Computed values

DFT (r2SCAN) predicts that Hf3Mo (Immm) has a C44 of 55.8 GPa, a C55 of 70.7 GPa and a C66 of 57.6 GPa.

DFT (r2SCAN) gives Sc4AlC2S (P-6m2, No. 187) a C11 of 221 GPa, a C12 of 61.4 GPa, a C13 of 41.9 GPa, a C33 of 227 GPa and a C44 of 59.7 GPa.

DFT (r2SCAN) gives TaNb12Sb3 (Pmmm, No. 47) a C44 of 77.2 GPa, a C55 of 72.0 GPa and a C66 of 78.2 GPa.

DFT (r2SCAN) predicts that MgAg8Al2 (C2/m, No. 12) has a C46 of 1.1 GPa.

DFT (r2SCAN) predicts that YCuSe2 (P2/m, No. 10) has a C46 of 7.6 GPa.

r2SCAN+rVV10 predicts that H9Si3N (P-1) has a C11 of 22.3 GPa, a C12 of 6.1 GPa, a C13 of -0.5 GPa, a C22 of 20.7 GPa, a C23 of 1.3 GPa and a C33 of 15.7 GPa.

DFT (r2SCAN) predicts that La4PdAl12 (Im-3m, No. 229) has a C11 of 147 GPa, a C12 of 39.9 GPa and a C44 of 62.9 GPa.

r2SCAN+rVV10 gives C22H44N2O4 (P-1, No. 2) a C44 of 23.1 GPa, a C55 of 5.0 GPa, a C66 of 5.6 GPa, a C14 of -3.9 GPa, a C15 of 1.3 GPa and a C16 of -2.6 GPa.